{"compound": "ordered Cd0.25Zn0.75S", "space_group": "P-43m", "system": "bands: hse06, direction: fastest, kelvin: 300, field: 100, length: 50, screening: 0.078, alpha: 0.55, deformation: 1.5", "method": "ensemble Monte Carlo (on r2SCAN's valleys corrected by HSE06, with an input set by hand)", "remark": "with an input chosen by hand", "average electron transit velocity for the first 50 nm traveled in a 100 kV/cm field [10⁷ cm/s]": 2.04, "μ_e along the field (Monte Carlo) [cm²/(V s)]": 440}
{"compound": "Cd2CaTe3", "space_group": "Cc", "method": "ensemble Monte Carlo (on r2SCAN's valleys corrected by HSE06)", "average electron transit velocity for the first 50 nm traveled in a 100 kV/cm field [10⁷ cm/s]": 2.32, "drift velocity of electrons in an electric field of 100 kV/cm [10⁷ cm/s]": 0.62}
{"compound": "pseudocubic In2CdSe4", "method": "ensemble Monte Carlo (on r2SCAN's valleys corrected by HSE06)", "average electron transit velocity for the first 50 nm traveled in a 100 kV/cm field [10⁷ cm/s]": 2.96, "drift velocity of electrons in an electric field of 100 kV/cm [10⁷ cm/s]": 0.80}
{"compound": "GaAg2BSe4", "space_group": "I-4", "method": "ensemble Monte Carlo (on r2SCAN's valleys corrected by HSE06)", "average electron transit velocity for the first 50 nm traveled in a 100 kV/cm field [10⁷ cm/s]": 3.56, "drift velocity of electrons in an electric field of 100 kV/cm [10⁷ cm/s]": 0.86}
{"compound": "Hg2CaSe2S", "space_group": "Cmc21", "method": "ensemble Monte Carlo (on r2SCAN's valleys corrected by HSE06)", "average electron transit velocity for the first 50 nm traveled in a 100 kV/cm field [10⁷ cm/s]": 2.16, "drift velocity of electrons in an electric field of 100 kV/cm [10⁷ cm/s]": 0.99}
{"compound": "CuPt-ordered Ga0.5Al0.5As", "method": "ensemble Monte Carlo (on r2SCAN's valleys corrected by HSE06)", "average electron transit velocity for the first 50 nm traveled in a 100 kV/cm field [10⁷ cm/s]": 3.20, "drift velocity of electrons in an electric field of 100 kV/cm [10⁷ cm/s]": 0.99}
{"compound": "AuAlTe2", "space_group": "Ibam", "system": "bands: hse06, direction: fastest, kelvin: 300, field: 100, length: 50, mass: 0.086", "method": "ensemble Monte Carlo (on r2SCAN's valleys corrected by HSE06, with an input set by hand)", "remark": "with an input chosen by hand", "average electron transit velocity for the first 50 nm traveled in a 100 kV/cm field [10⁷ cm/s]": 4.36, "μ_e along the field (Monte Carlo) [cm²/(V s)]": 3700}
{"compound": "Rb2SnAs2", "space_group": "Ibam", "method": "ensemble Monte Carlo (on r2SCAN's valleys corrected by HSE06)", "average electron transit velocity for the first 50 nm traveled in a 100 kV/cm field [10⁷ cm/s]": 0.49, "drift velocity of electrons in an electric field of 100 kV/cm [10⁷ cm/s]": 0.27}
{"compound": "InZn2AgS4", "space_group": "I-42m", "method": "ensemble Monte Carlo (on r2SCAN's valleys corrected by HSE06)", "average electron transit velocity for the first 50 nm traveled in a 100 kV/cm field [10⁷ cm/s]": 2.48, "drift velocity of electrons in an electric field of 100 kV/cm [10⁷ cm/s]": 1.41}